Calculated properties

At the r2SCAN+U level, triclinic NiV3O8 (space group P1) shows a S_vib at 50 K of 7 J/(mol K).
At the r2SCAN+U+rVV10 level, monoclinic NH4VO(PO4)·H2O (space group P2_1) shows a S_vib at 50 K of 12 J/(mol K).
At the r2SCAN+U level, V3MoO6 (space group R3) shows a S_vib at 50 K of 5 J/(mol K).
At the r2SCAN level, C40 NbSi2 (space group P6222) shows a S_vib at 50 K of 1.2 J/(mol K).
At the r2SCAN level, rhombohedral Na3VO4·3H2O (space group R3) shows a S_vib at 50 K of 14 J/(mol K).
At the r2SCAN level, monoclinic Li2TiO3 shows a S_vib at 50 K of 2.4 J/(mol K).
At the r2SCAN level, rhombohedral ZnInF6 (space group R-3) shows a S_vib at 50 K of 18.4 J/(mol K).
According to r2SCAN, ziesite (Cu2V2O7) has a S_vib at 50 K of 19 J/(mol K), a S_vib at 200 K of 152 J/(mol K) and a S_vib at 600 K of 385 J/(mol K).
At the r2SCAN level, monoclinic B3AsO6 (space group C2) shows a S_vib at 50 K of 10 J/(mol K).
At the r2SCAN level, tetragonal Y2Ti2O5S2 (space group I4/mmm) shows a S_vib at 50 K of 10 J/(mol K).
According to r2SCAN, triclinic RuP3O9 (space group P-1) has a S_vib at 50 K of 12 J/(mol K).
At the r2SCAN+U level, monoclinic Cr(SO4)F (space group C2/c) shows a S_vib at 50 K of 5.6 J/(mol K).